Immm Nb$_3$B$_4$(001) grown on Pnma YF$_3$(010) | r2SCAN+rVV10 | closest atomic contact across the interface: 2.17 Å | interfacial dipole shift: 0.79 eV
P6$_3$/mmc NiAs(10$\bar{1}$0) grown on R$\bar{3}$m Bi$_2$Se$_3$(0001) | r2SCAN+rVV10 | closest atomic contact across the interface: 3.02 Å | interfacial dipole shift: 0.09 eV
Cmcm NiB(111) grown on P$\bar{4}$m2 Ga$_2$AsP(100) [zincblende (110)] | r2SCAN+rVV10 | closest atomic contact across the interface: 1.94 Å | interfacial dipole shift: 0.59 eV
P6$_3$/mmc Ru(10$\bar{1}$0) grown on P2/c GdTaO$_4$(001) | r2SCAN+rVV10 | closest atomic contact across the interface: 2.00 Å | interfacial dipole shift: 0.00 eV
Pm$\bar{3}$m Ba$_3$SnO(111) grown on P2$_1$/c BaO$_2$H$_2$(001) | r2SCAN+rVV10 | closest atomic contact across the interface: 1.81 Å | interfacial dipole shift: 1.32 eV
Fd$\bar{3}$m YPt$_2$(100) grown on I$\bar{4}$ ZnGa$_2$Te$_4$(100) | r2SCAN+rVV10 | closest atomic contact across the interface: 2.46 Å | interfacial dipole shift: -1.08 eV
Pbcn W2C(010) on F-43m GaN(110) | r2SCAN+rVV10 | closest atomic contact across the interface: 2.05 Å | interfacial dipole shift: 0.20 eV
I4/m Nb$_5$Se$_4$(100) grown on Pnma LaYO$_3$(100) | r2SCAN+rVV10 | closest atomic contact across the interface: 1.92 Å | interfacial dipole shift: 1.03 eV